First-principles data

Within r²SCAN+rVV10, the band of the Si-H stretch of SiH bonded to C and two Si (one mode per cell) at the reacting site after the step SiH2Cl2(g) → SiHCl2* + H* (at the two atoms of one dimer (bare Si and bare C)) on clean Si(001)-2×1 (2.4 nm² cell) (remark: the product may have lower forms) is found to have a harmonic wavenumber of 2168 cm-1, an anharmonic wavenumber (Morse estimate) of 2088 cm-1 and a harmonic wavenumber with D in place of H of 1560 cm-1.